{"formula": "NaPt2S3", "sg": "R-3m, rhombohedral", "xc": "r2SCAN+rVV10", "total magnetic moment per atom [μB per atom]": 0.0}
{"formula": "SrZrN2", "sg": "P4/nmm", "xc": "r2SCAN+rVV10", "calculated band gap [eV]": 1.7}